With DFT (r2SCAN), we obtain for Ga$_\text{Si}$ in orthorhombic TiSi$_2$ [Fddd] (with a the shortest axis and c the longest) (remark: not checked against measurements) a formation energy relative to the most stable Ga site in the extreme Ti-rich limit, where a native defect has zero formation energy of 0.00 eV, a formation energy relative to the most stable Ga site in the extreme Si-rich limit, where a native defect has zero formation energy of 1.15 eV and a formation energy relative to the most stable Ga site, at the midpoint of the chemical potential range of 0.00 eV.
With optB88-vdW//rev-vdW-DF2, we obtain for the reaction Ru(EtCp)(dmpd)* → Ru(cyclo[C(CH2CH3)CCHCHCH])(dmpd)* + H* on Ru(10-15) (dmpd: 2,4-dimethylpentadienyl) (remark: this method puts whole depositions too far uphill) a surface reaction energy ΔE, each adsorbate in its own cell of -1.35 eV.
Calculations on the H$_\text{i}$-V$_\text{Sr}$ associate in tetragonal SrTiO$_3$ [I4/mcm] (charge -1, atom: Sr with 12 O at 2.67 to 2.86 Å, 3.9 Å from the defect) with HSE06 ΔSCF on r2SCAN geometries (remark: such values missed their lab check, which had only other elements) yield a ΔE$_B$(Sr 3d) relative to the perfect crystal of 0.09 eV.
With scalar-relativistic r2SCAN, we obtain for the isolated neutral Sn–Re diatomic system (lowest electronic state found, spin-unrestricted) a ⟨S²⟩ value at R = 1.5 Å of 1.04, a ⟨S²⟩ value at R = 1.6 Å of 3.80, a ⟨S²⟩ value at R = 1.8 Å of 3.79, a ⟨S²⟩ value at R = 2 Å of 3.84, a ⟨S²⟩ value at R = 2.2 Å of 4.01 and a ⟨S²⟩ value at R = 2.4 Å of 4.38.